DFT results

1. YPuBr<sub>5</sub> [P2<sub>1</sub>/m]: r²SCAN+rVV10 spin polarisation of current 100 %
2. Eu<sub>5</sub>Sn<sub>2</sub>As<sub>6</sub> [Pbam]: r²SCAN+rVV10 mean Bader basin volume (Eu) 20.9 Å³, mean Bader basin volume (Sn) 23.8 Å³, mean Bader basin volume (As) 32.9 Å³
3. Rb2SrAs2O7 [C2/c]: HSE06 calculated least direct gap 5.58 eV, calculated band gap with spin-orbit coupling 5.58 eV
4. CsRbZnI<sub>4</sub> [P2<sub>1</sub>/m]: r²SCAN+rVV10 mean Bader charge (Cs) 0.84 e, mean Bader charge (Rb) 0.84 e, mean Bader charge (Zn) 0.79 e, mean Bader charge (I) -0.62 e
5. NbRuIrZn [F-43m]: r²SCAN interband ε2 (0.5 eV) 24, interband ε2 (0.75 eV) 22, interband ε2 (1 eV) 22, interband ε2 (1.25 eV) 25, interband ε2 (1.5 eV) 28, interband ε2 (2 eV) 30
6. Gd6SeO12 [R-3]: r²SCAN volume 13.8 Å³ per atom
7. Bi<sub>4</sub>FeS<sub>7</sub> [C2/m]: r²SCAN shifted to the HSE06 gap refractive index at long wavelengths 3.25, electronic permittivity 10.5, refractive index at 589 nm 3.80, birefringence at long wavelengths 0.394, birefringence at 589 nm 0.800, onset of direct absorption at 1 per μm 2.05 eV
8. TaRhPt<sub>3</sub> [C2/c]: r²SCAN states at Fermi level with spin-orbit coupling 0.91 per eV per atom, cohesive energy with spin-orbit coupling 6.22 eV/atom
9. V<sub>2</sub>O<sub>3</sub>F<sub>3</sub> [P1]: r²SCAN+U electron density of states mass 7.8 m_e, effective density of conduction states at 300 K 5.4e+20 per cm³, distance to the next conduction band of its spin 0.05 eV, distance to the conduction bottom of the other spin 0.14 eV, hole mass 14 m_e, hole density of states mass 12 m_e
10. Tl<sub>2</sub>SnIBrCl<sub>2</sub> [I4mm]: r²SCAN+rVV10 shifted to the HSE06 gap refractive index at 589 nm (across c) 2.49, refractive index at 589 nm (along c) 2.76
11. C<sub>26</sub>H<sub>20</sub>CoN<sub>10</sub>S<sub>2</sub> [C2/m]: r²SCAN+rVV10 electrons per atom (filled shells, H 1s) 0.7, band centre from the valence band top (filled shells, H 1s) -7.67 eV, electrons per atom (filled shells, S 3p) 4.4, band centre from the valence band top (filled shells, S 3p) -2.39 eV
12. TaCoNiGa [F-43m]: r²SCAN + SOC magnetic anisotropy constant 0.71 MJ/m³, magnetic anisotropy energy 0.23 meV per magnetic atom
13. Hf<sub>4</sub>InC<sub>2</sub>Se [P-6m2]: r²SCAN permittivity at 633 nm (ε1) 3.9, permittivity at 633 nm (ε2) 16
14. PdIr<sub>2</sub>F<sub>9</sub> [P321]: r²SCAN site moments (Pd) 1.33 μB, site moments (Ir) 0.31 μB
15. NaNpO<sub>2</sub>(AsO<sub>4</sub>) [P-1]: HSE06 calculated least direct gap 3.72 eV
16. ZrPd2Au [Pmmn]: r²SCAN quadrupole coupling size (Pd) 18.1 MHz, highest NQR line (Pd) 5.31 MHz
17. C<sub>10</sub>H<sub>7</sub>Br<sub>3</sub>N<sub>2</sub>O [P-1]: r²SCAN+rVV10 distance to the next valence band 0.05 eV
18. ZnIn<sub>2</sub>SnP<sub>4</sub> [I-42m]: r²SCAN r2SCAN gap without the coupling 1.08 eV
19. YZnAsS [R-3m]: r²SCAN volume 22.0 Å³ per atom
20. CaGa<sub>2</sub>SnO<sub>6</sub> [R-3]: r²SCAN shear modulus 62.4 GPa, Young's modulus 160 GPa, Poisson ratio 0.28, density 5.06 g/cm³, hydrostatic bulk modulus 111 GPa, universal anisotropy index 1.5
21. MgRhCu2 [I-4m2]: r²SCAN nearest neighbours (Mg–Cu) 2.63 Å, nearest neighbours (Mg–Rh) 2.63 Å, nearest neighbours (Rh–Cu) 2.63 Å
22. Ni<sub>4</sub>GeB [C2/c]: r²SCAN plasma frequency 4.28 eV, rms Fermi velocity 3.70 ×10⁵ m/s, resistivity times mean free path 10.3 ×10⁻¹⁶ Ω m², lowest plasma frequency 3.95 eV, highest plasma frequency 4.72 eV, resistivity times mean free path along best axis 8.16 ×10⁻¹⁶ Ω m²
23. TlMoF<sub>4</sub> [C2/c]: r²SCAN+U energy above hull 0.0 meV/atom, density 6.33 g/cm³, formation energy with spin-orbit coupling -2.515 eV/atom
24. Cs<sub>8</sub>Au<sub>5</sub>At [I-4]: r²SCAN plasma frequency 0.99 eV, rms Fermi velocity 1.47 ×10⁵ m/s, resistivity times mean free path 77.4 ×10⁻¹⁶ Ω m², lowest plasma frequency 0.91 eV, highest plasma frequency 1.03 eV, resistivity times mean free path along best axis 72.8 ×10⁻¹⁶ Ω m²